## VCo3Al2 in P4/mmm, +2.4% uniaxial strain along [001]
PBEsol+SOC results
density of states within about 0.2 eV of the Fermi energy: 0.851 states/eV per atom
maximum atom-resolved spin moment: 0.606 Bohr magnetons
largest absolute orbital contribution to an atom's magnetic moment: 0.017 Bohr magnetons